V_O defect in the interface region of a-HfO2 on a-InGa3Zn2O8, 2.5 Å into the amorphous InGa3Zn2O8 from interface 1 | HSE06 hybrid DFT (remark: one site in one model; one charge is only metastable; the glass itself may hold the carrier; includes a wider rearrangement of the stack; a lower structure may be missing; this method missed its lab check) | transition level above valence band of amorphous InGa3Zn2O8 (+2/+1): 3.24 eV
an O vacancy with added H near the interface of amorphous Al2O3 on amorphous InGa3Zn2O8, 4.9 Å into the amorphous InGa3Zn2O8 from interface 1 | TASK (remark: one site in one model; a metastable level in HSE06; the glass itself may hold the carrier; the passivant doesn't stay bonded at the defect; includes a wider rearrangement of the stack; its depth differs with its charge; the same calculation in HSE06 missed its lab check) | transition level above valence band of amorphous InGa3Zn2O8 (+3/+2): 2.71 eV